Calculated properties

At the CCSD(T)//ωB97X-D3(BJ) level, cleavage of the WBr–O bond in gas-phase WOBr (remark: not checked against measurements; some of this molecule's thresholds have a large triples correction) shows a bond cleavage energy at 0 K of 7.60 eV.
At the PBE0-D3(BJ)//ωB97X-D3(BJ) level, the gas-phase dissociation ZrEtCl3 → ZrCl3 + C2H5 (remark: not checked against measurements) shows a bond cleavage energy at 0 K of 2.75 eV.
According to PBE0-D3(BJ)//ωB97X-D3(BJ), the gas-phase dissociation AlMe2(OSiH3) → AlMe(OSiH3) + CH3 (remark: not checked against measurements) has a bond cleavage energy at 0 K of 3.38 eV.
At the PBE0-D3(BJ)//ωB97X-D3(BJ) level, the gas-phase dissociation BCl2(NHMe) → BCl2 + NHMe (remark: not checked against measurements) shows a bond cleavage energy at 0 K of 5.45 eV.
At the CCSD(T)//ωB97X-D3(BJ) level, cleavage of the SeCl₃–Cl bond in gas-phase SeCl₄ (remark: not checked against measurements) shows a bond cleavage energy at 0 K of 1.87 eV.
At the PBE0-D3(BJ)//ωB97X-D3(BJ) level, cleavage of the LaClI–Cl bond in gas-phase LaCl₂I (remark: not checked against measurements) shows a bond cleavage energy at 0 K of 5.22 eV.
At the B2GP-PLYP-D3(BJ)//ωB97X-D3(BJ) level, the removal of OH from gaseous GaF(OH) to leave GaF (remark: not checked against measurements) shows a bond cleavage energy at 0 K of 1.93 eV.
At the PBE0-D3(BJ)//ωB97X-D3(BJ) level, the separation of gas-phase Hf(SH) into neutral Hf and SH fragments (remark: not checked against measurements; an atom's spin-orbit lowering may be too small; the neutral has a lower form) shows a bond cleavage energy at 0 K of 3.79 eV.
At the PBE0-D3(BJ)//ωB97X-D3(BJ) level, the gas-phase dissociation GaMe(dmae) → Ga(dmae) + CH3 (dmae: 2-dimethylaminoethoxo) (remark: not checked against measurements) shows a bond cleavage energy at 0 K of 1.10 eV.
According to B2GP-PLYP-D3(BJ)//ωB97X-D3(BJ), cleavage of the TaCl₂(OH)–Cl bond in gas-phase TaCl₃(OH) (remark: not checked against measurements; a ground state's spin is unsure) has a bond cleavage energy at 0 K of 4.31 eV.
According to PBE0-D3(BJ)//ωB97X-D3(BJ), the gas-phase dissociation SnEt → Sn + C2H5 (remark: not checked against measurements; an atom's spin-orbit lowering may be too small) has a bond cleavage energy at 0 K of 2.00 eV.
At the PBE0-D3(BJ)//ωB97X-D3(BJ) level, the gas-phase dissociation GeMe3I → GeMe3 + I (remark: not checked against measurements) shows a bond cleavage energy at 0 K of 3.20 eV.
At the B2GP-PLYP-D3(BJ)//ωB97X-D3(BJ) level, the gas-phase dissociation P(tBu) → P + tBu (remark: not checked against measurements) shows a bond cleavage energy at 0 K of 2.37 eV.
At the ωB97M-V//ωB97X-D3(BJ) level, the gas-phase dissociation Nb(NtBu)H2 → NbH2 + NtBu (remark: not checked against measurements; unsure, as CCSD(T) disagrees) shows a bond cleavage energy at 0 K of 5.52 eV.
According to CCSD(T)//ωB97X-D3(BJ), the gas-phase dissociation CF3SO3H → CF3SO2 + OH (parent molecule: trifluoromethanesulfonic acid) (remark: not checked against measurements) has a bond cleavage energy at 0 K of 3.79 eV.
According to PBE0-D3(BJ)//ωB97X-D3(BJ), cleavage of the B(NH₃)–Cl bond in gas-phase BCl(NH₃) (remark: not checked against measurements) has a bond cleavage energy at 0 K of 4.88 eV.
According to B2GP-PLYP-D3(BJ)//ωB97X-D3(BJ), the gas-phase dissociation 2-C4F8 → CF3CFCF + CF3 (parent molecule: (E)-octafluoro-2-butene) (remark: not checked against measurements) has a bond cleavage energy at 0 K of 4.34 eV.
According to ωB97M-V//ωB97X-D3(BJ), the gas-phase dissociation MoCp(OMe) → Mo(OMe) + Cp (remark: not checked against measurements) has a bond cleavage energy at 0 K of 4.21 eV.
According to PBE0-D3(BJ)//ωB97X-D3(BJ), cleavage of the TaCl₄–H bond in gas-phase TaHCl₄ (remark: not checked against measurements) has a bond cleavage energy at 0 K of 2.39 eV.
According to PBE0-D3(BJ)//ωB97X-D3(BJ), the gas-phase dissociation SnEtCl2 → SnCl2 + C2H5 (remark: not checked against measurements) has a bond cleavage energy at 0 K of 0.88 eV.
At the ωB97M-V//ωB97X-D3(BJ) level, the removal of OH from gaseous Sb(OH)₂ to leave Sb(OH) (remark: not checked against measurements) shows a bond cleavage energy at 0 K of 3.40 eV.
According to ωB97M-V//ωB97X-D3(BJ), the gas-phase dissociation InH2(NMe2) → InH(NMe2) + H (remark: not checked against measurements) has a bond cleavage energy at 0 K of 3.10 eV.
At the PBE0-D3(BJ)//ωB97X-D3(BJ) level, the gas-phase dissociation RuBr3 → RuBr2 + Br (remark: not checked against measurements) shows a bond cleavage energy at 0 K of 2.04 eV.
According to PBE0-D3(BJ)//ωB97X-D3(BJ), the gas-phase dissociation Mg(NH2)(OiPr) → Mg(NH2) + OiPr (remark: not checked against measurements) has a bond cleavage energy at 0 K of 3.89 eV.